Calculated properties

According to r2SCAN+rVV10, C2/m Al2O3(100) on Im-3m Ta(110) (remark: an idealized interface; this method failed its lab check) has a static (relaxed-ion) inverse interfacial capacitance of -0.8 m²/F and an excess equivalent oxide thickness Δteq with ions relaxed in the field of -0.3 Å.
According to r2SCAN+rVV10, P-3m1 Ca(OH)2(0001) on P63/mmc Co(0001) (remark: an idealized interface; this method failed its lab check) has a static (relaxed-ion) inverse interfacial capacitance of -5.0 m²/F and an excess equivalent oxide thickness Δteq with ions relaxed in the field of -1.7 Å.
According to r2SCAN+rVV10, fluorite CaF₂(110) on bcc W(110) (remark: an idealized interface; this method failed its lab check) has a static (relaxed-ion) inverse interfacial capacitance of -1.2 m²/F and an excess equivalent oxide thickness Δteq with ions relaxed in the field of -0.4 Å.
According to r2SCAN+rVV10, orthorhombic PbZrO₃(001) (distorted by relaxation) on hexagonal WC(101̄0) (remark: it rests on a soft mode; an idealized interface; this method failed its lab check) has a static (relaxed-ion) inverse interfacial capacitance of 0.5 m²/F and an excess equivalent oxide thickness Δteq with ions relaxed in the field of 0.2 Å.
At the r2SCAN+rVV10 level, rhombohedral AlF₃(011̄2) on bcc Ta(110) (remark: an idealized interface; this method failed its lab check) shows a static (relaxed-ion) inverse interfacial capacitance of -5.3 m²/F and an excess equivalent oxide thickness Δteq with ions relaxed in the field of -1.8 Å.
According to r2SCAN+rVV10, rhombohedral AlF₃(101̄4) on tetragonal TiAl(101) (remark: an idealized interface; this method failed its lab check) has a static (relaxed-ion) inverse interfacial capacitance of -4.1 m²/F and an excess equivalent oxide thickness Δteq with ions relaxed in the field of -1.4 Å.
At the r2SCAN+rVV10 level, tetragonal Zr₃GeO₈(001) on tetragonal WSi₂(001) (remark: an idealized interface; this method failed its lab check) shows a static (relaxed-ion) inverse interfacial capacitance of 0.5 m²/F and an excess equivalent oxide thickness Δteq with ions relaxed in the field of 0.2 Å.
According to r2SCAN+rVV10, SiO₂(100) (P4₁2₁2) on fcc Rh(111) (remark: an idealized interface; this method failed its lab check) has a static (relaxed-ion) inverse interfacial capacitance of -1.6 m²/F and an excess equivalent oxide thickness Δteq with ions relaxed in the field of -0.6 Å.
At the r2SCAN+rVV10 level, perovskite YScO₃(100) on bcc W(110) (remark: carriers leaked into the film; an idealized interface; this method failed its lab check) shows a static (relaxed-ion) inverse interfacial capacitance of -0.6 m²/F and an excess equivalent oxide thickness Δteq with ions relaxed in the field of -0.2 Å.
According to r2SCAN+rVV10, Pca21 HfO2(100) on Fm-3m ZrN(100) (remark: an idealized interface; this method failed its lab check) has a static (relaxed-ion) inverse interfacial capacitance of 0.2 m²/F and an excess equivalent oxide thickness Δteq with ions relaxed in the field of 0.1 Å.
At the r2SCAN+rVV10 level, P4/nmm LaOCl(001) on Fm-3m Cu(100) (remark: an idealized interface; this method failed its lab check) shows a static (relaxed-ion) inverse interfacial capacitance of 0.0 m²/F and an excess equivalent oxide thickness Δteq with ions relaxed in the field of 0.0 Å.
According to r2SCAN+rVV10, triclinic HfZrO₄(110) on fcc Au(100) (remark: an idealized interface; this method failed its lab check) has a static (relaxed-ion) inverse interfacial capacitance of 1.2 m²/F and an excess equivalent oxide thickness Δteq with ions relaxed in the field of 0.4 Å.
According to r2SCAN+rVV10, cubic ZnGa₂O₄(100) on hexagonal WN(101̄2) (remark: carriers leaked into the film; an idealized interface; this method failed its lab check) has a static (relaxed-ion) inverse interfacial capacitance of 0.4 m²/F and an excess equivalent oxide thickness Δteq with ions relaxed in the field of 0.1 Å.
According to r2SCAN+rVV10, trigonal GeO₂(101̄0) on hexagonal WN(0001) (remark: an idealized interface; this method failed its lab check) has a static (relaxed-ion) inverse interfacial capacitance of -1.0 m²/F and an excess equivalent oxide thickness Δteq with ions relaxed in the field of -0.4 Å.
According to r2SCAN+rVV10, amorphous SiO2 on Ge(001), slab 2 of 3 (remark: an idealized interface; not checked against measurements) has a static (relaxed-ion) inverse interfacial capacitance of 0.5 m²/F and an excess equivalent oxide thickness Δteq with ions relaxed in the field of 0.2 Å.
At the r2SCAN+rVV10 level, Cmc21 Si2N2O(100) on Fm-3m Al(111) (remark: an idealized interface; this method failed its lab check) shows a static (relaxed-ion) inverse interfacial capacitance of -1.1 m²/F and an excess equivalent oxide thickness Δteq with ions relaxed in the field of -0.4 Å.
At the r2SCAN+rVV10 level, C2/m Al2O3(100) on P-6m2 WC(10-10) (remark: an idealized interface; this method failed its lab check) shows a static (relaxed-ion) inverse interfacial capacitance of -1.0 m²/F and an excess equivalent oxide thickness Δteq with ions relaxed in the field of -0.3 Å.
At the r2SCAN+rVV10 level, tetragonal ZrO₂(101) on 1L ZrS₂ (remark: it rests on a soft mode; an idealized interface; this method failed its lab check) shows a static (relaxed-ion) inverse interfacial capacitance of 4.8 m²/F and an excess equivalent oxide thickness Δteq with ions relaxed in the field of 1.6 Å.
According to r2SCAN+rVV10, Pnma LaYO3(100) on P-6m2 WC(10-10) (remark: an idealized interface; this method failed its lab check) has a static (relaxed-ion) inverse interfacial capacitance of 0.8 m²/F and an excess equivalent oxide thickness Δteq with ions relaxed in the field of 0.3 Å.
According to r2SCAN+rVV10, triclinic HfZrO₄(001) on tetragonal WSi₂(001) (remark: an idealized interface; this method failed its lab check) has a static (relaxed-ion) inverse interfacial capacitance of 0.2 m²/F and an excess equivalent oxide thickness Δteq with ions relaxed in the field of 0.1 Å.
According to r2SCAN+rVV10, tetragonal MgF₂(110) on cubic TaC(100) (remark: an idealized interface; this method failed its lab check) has a static (relaxed-ion) inverse interfacial capacitance of -2.7 m²/F and an excess equivalent oxide thickness Δteq with ions relaxed in the field of -0.9 Å.
According to r2SCAN+rVV10, epitaxial HfO₂ on Si(001), with 2 added O atoms (remark: an idealized interface; not checked against measurements) has a static (relaxed-ion) inverse interfacial capacitance of 7.3 m²/F and an excess equivalent oxide thickness Δteq with ions relaxed in the field of 2.5 Å.
At the r2SCAN+rVV10 level, orthorhombic YF₃(010) on β-Mo₂N(001) (remark: an idealized interface; this method failed its lab check) shows a static (relaxed-ion) inverse interfacial capacitance of -1.2 m²/F and an excess equivalent oxide thickness Δteq with ions relaxed in the field of -0.4 Å.
According to r2SCAN+rVV10, monoclinic Y₂SiO₅(111̄) on hexagonal Ru(101̄1) (remark: an idealized interface; this method failed its lab check) has a static (relaxed-ion) inverse interfacial capacitance of -0.3 m²/F and an excess equivalent oxide thickness Δteq with ions relaxed in the field of -0.1 Å.